With HSE06 on r2SCAN geometries, we obtain for a Ga atom (bonded to 4 O; 3.70 Å from the defect) at an O vacancy holding one H (charge +1; as H on metal; the missing O was bonded to 2 In and 1 Ga; nearest metals Ga at 1.8 Å, In at 2.2 Å, In at 3.0 Å, Ga at 3.7 Å and Ga at 3.7 Å) in amorphous InGaZnO4 (remark: such values missed their lab check; a learned potential made the glass) a nuclear quadrupole coupling constant C_Q of ⁷¹Ga of -15.2 MHz.